PBE+D3(BJ) gives a 2D sheet of ordered Bi2S1.5Te1.5 (C2/m) (2 layers) an electron affinity of 4.78 eV.
revPBE+D3(BJ) gives a sheet of In2SeS (P-3m1) (3 layers) a cleavage energy of 0.47 J/m².